Calculated properties

Within DFT (r2SCAN), Nb2MoGa2 (space group P4/mbm) is found to have an ε2^inter(3 eV) of 20 and an ε2^inter(5 eV) of 11. Within DFT (r2SCAN), TiTaGeC (space group P6_3mc) is found to have a bare Drude plasma energy of 5.29 eV, a lowest principal unscreened plasma frequency of 4.12 eV, a first (lowest) plasmon energy of 21.04 eV, an opaque-surface solar absorptance α_sol of 43 %, a fraction of daylight transmitted by a 10-nm-thick film of 29 % and a spectral extent of optical hyperbolicity of 0.00 eV. Sc3MgGa12 (space group P4/mmm) was studied in DFT (r2SCAN), where its intraband plasma frequency equals 6.07 eV, its root-mean-square Fermi velocity equals 7.67 ×10⁵ m/s, its product of resistivity and mean free path equals 11.3 ×10⁻¹⁶ Ω m², its ωp,min equals 5.77 eV, its maximum Drude plasma frequency equals 6.21 eV and its resistivity–mean free path product along the best axis equals 11.0 ×10⁻¹⁶ Ω m². Within r2SCAN+U, Ra2Cu(OH)6 (space group P21/c) is found to have a spin splitting between the valence band edges of 0.80 eV and a CBM offset between the two spin channels of 1.33 eV. Within DFT (r2SCAN), BaCu2P2S6 (space group P-1) is found to have an average atomic basin volume of barium from Bader analysis of 29.0 Å³, an average atomic basin volume of copper from Bader analysis of 14.3 Å³, an average atomic basin volume of phosphorus from Bader analysis of 11.6 Å³ and an average atomic basin volume of sulfur from Bader analysis of 28.4 Å³. Zr2Fe (space group C2/m) was studied in DFT (r2SCAN), where its worst-axis ρ0λ equals 38.1 ×10⁻¹⁶ Ω m². Ta3RhBe8 (space group P3m1) was studied in DFT (r2SCAN), where its heat of formation equals -0.35 eV per atom. Mn2O3 (space group R-3) was studied in r2SCAN+U, where its μ_0M_s equals 1.72 T. LaZn2Sb2 (space group P-3m1) was studied in r2SCAN+rVV10, where its Fermi-level density of states g(EF) in the presence of SOC equals 0.34 per eV per atom. K2NaSbSe4 (space group I-42m) was studied in r2SCAN+rVV10, where its Vzz(Se) equals 46.9 ×10²¹ V/m² and its EFG asymmetry parameter η at the Se site equals 0.00. Within r2SCAN+rVV10, TiP2S8 (space group P-4n2) is found to have a bulk modulus of 18 GPa. Within DFT (r2SCAN), Mg3NiIr2In3 (space group P-62m) is found to have a Fermi-level density of states g(EF) in the presence of SOC of 0.42 per eV per atom. La3SbAsN (space group P21/m) was studied in r2SCAN+rVV10, where its per-atom electron population of the occupied La(5d) states equals 1.8, its band center ε_5d − E_VBM of occupied La states equals -2.31 eV, its per-atom electron population of the occupied La(4f) states equals 0.2, its band center ε_4f − E_VBM of occupied La states equals -1.56 eV, its per-atom electron population of the occupied Sb(5s) states equals 1.6 and its band center ε_5s − E_VBM of occupied Sb states equals -8.31 eV. Sr2GaAsN (space group P2_1/m) was studied in DFT (r2SCAN), where its D(EF) equals 0.25 per eV per atom. Zn2CrO4 (space group Imma) was studied in r2SCAN+U, where its average atomic basin volume of zinc from Bader analysis equals 9.5 Å³, its average atomic basin volume of chromium from Bader analysis equals 6.9 Å³ and its average atomic basin volume of oxygen from Bader analysis equals 11.7 Å³. Ra3Ti3O8 (space group P-1) was studied in r2SCAN+U, where its theoretical minimum direct energy gap equals 0.43 eV and its theoretical band gap with SOC equals 0.25 eV.